Within SevenNet-0 (machine-learned potential), Sb2FeAlO6 (C2/m) is found to have a lowest zone-centre optic mode frequency (negative when imaginary) of -319.8 cm⁻¹.
B20 cobalt monosilicide (+1% biaxial strain parallel to (001), zero out-of-plane strain) was studied in DFT-PBEsol, where its lowest zone-centre optic mode frequency (negative when imaginary) equals 188.4 cm⁻¹.